Computed values

Formula; Case; Method; Remark; Adsorption energy (negative if bound) [eV]
InCl3/fluorinated α-Al2O3(0001) (15.3 bridging F nm⁻²); adsorbed as the whole molecule, 0.73 per square nanometre; r2SCAN+rVV10; "not checked against measurements; counts from the monomer, though the vapour can be largely dimers"; -0.49